DFT results

With r2SCAN+rVV10, we obtain for orthorhombic lead sesquioxide in Cmcm, #63 an E(VB) − E(VB−1) of 0.00 eV. With r²SCAN, we obtain for monoclinic CeAg2Sc2S6 in C2/m, #12 an E(VB) − E(VB−1) of 0.47 eV. Calculations on hexagonal Rb2GeSi3O9 in P6_3/m, #176 with r²SCAN yield an E(VB) − E(VB−1) of 0.00 eV. With r2SCAN+rVV10, we obtain for cubic Cs2SrCaI6 in Fm-3m, #225 an E(VB) − E(VB−1) of 0.00 eV. Calculations on rhombohedral DyCoH6 in R-3m, #166 with r²SCAN yield an E(VB) − E(VB−1) of 0.00 eV. Calculations on Li2HgZnCl6 in R3 with r²SCAN yield an E(VB) − E(VB−1) of 0.00 eV. Calculations on C13H3BBr6F2N2S in P-1 with r2SCAN+rVV10 yield an E(VB) − E(VB−1) of 0.11 eV. Calculations on Hf2ON2 in P1 with r²SCAN yield an E(VB) − E(VB−1) of 0.13 eV. Calculations on double perovskite NaLaMgWO6 in C2/m, #12 with r²SCAN yield an E(VB) − E(VB−1) of 0.06 eV. Calculations on monoclinic Na3InV2O8 in C2/m, #12 with r²SCAN yield an E(VB) − E(VB−1) of 0.18 eV. With r2SCAN+rVV10, we obtain for triclinic C15H16O2S in P-1, #2 an E(VB) − E(VB−1) of 0.22 eV. With r2SCAN+rVV10, we obtain for tetragonal Sr4GeP4 in P4_2/nmc, #137 an E(VB) − E(VB−1) of 0.00 eV.